- aqueous Si(OH)F2-OSiH3 + HF reaction (Si–O cleavage, SiO2 cluster model), no added explicit water, 1 mol L⁻¹ etchant, alternative associative mechanism to the lowest-lying path found: ωB97M-V/SMD//B3LYP-D4 (remark: this method missed its lab check) Gibbs energy barrier at 25 °C (largest rise from the reactants or any minimum reached first) 100.3 kJ/mol
- reaction Ru(EtCp)(dmpd)* → Ru(EtCp)* + dmpd* on Ru(0001) precovered with 7.5 NH per nm², 1.59 nm² cell, dmpd: 2,4-dimethylpentadienyl: r2SCAN+rVV10//rev-vdW-DF2 (remark: the same calculation in rev-vdW-DF2 missed its lab check on clean surfaces' barriers; the layer has a lower arrangement that the search missed; DFT didn't follow the whole path) activation barrier from the adsorbed reactant 1.79 eV, energy of the transition state relative to the gas-phase reactant 0.67 eV